Calculated properties

[RuO4]⁻ dissolved in water, tetrahedral, doublet
functional: B3LYP-D4/C-PCM with no outer waters
ruthenium–oxo bond distance: 1.724 angstrom